| compound | functional | remark | E_v(film) - E_v(substrate) [eV] | E_c(film) - E_c(substrate) [eV] |
|---|---|---|---|---|
| CdSnP₂(110)/ZnGeAs₂(110) | r²SCAN+rVV10 | not checked against measurements | -0.38 | -0.14 |
| ZnSnAs₂(110)/cubic CdSe(110) | r²SCAN+rVV10 | not checked against measurements | 0.82 | 0.18 |
| AlGa₃N₄(010) [wurtzite (11-20)]/XeIF₇(001) | r²SCAN+rVV10 with HSE06 band edges | - | 3.29 | 2.33 |
| CuGaTe₂(110)/LaOF(100) | r²SCAN+rVV10 with HSE06 band edges | - | 3.40 | -1.79 |
| InGaAs₂(112) [zincblende (110)]/InAs(110), fit 2 | r²SCAN+rVV10 | not checked against measurements | 0.07 | 0.27 |
| BAs(100)/BeS(100), fit 3 | r²SCAN+rVV10 with HSE06 band edges | this method missed its lab check | 2.98 | 0.66 |
| I4/mmm Ba2ZrO4(001) on F-43m CdS(100) | r²SCAN+rVV10 with HSE06 band edges | - | -0.46 | 2.04 |
| LaCuOS(001)/Ba₃P₂O₈(0001) | r²SCAN+rVV10 with HSE06 band edges | - | 2.48 | -1.72 |
| I-42d ZnSnAs2(110) on P-4m2 AlInAs2(112) [zincblende (110)], fit 2 | r²SCAN+rVV10 | not checked against measurements | 0.28 | -0.57 |
| Pnma NaMgF3(001) on Fm-3m CaF2(110) | r²SCAN+rVV10 with HSE06 band edges | - | -1.24 | -1.13 |
| Pnma SnS(100) on I4/m Ga2Te5(100) | r²SCAN+rVV10 with HSE06 band edges | - | 1.09 | 0.83 |
| R3m MoS2(0001) on Immm RbO(013) | r²SCAN+rVV10 with HSE06 band edges | - | -0.32 | -2.41 |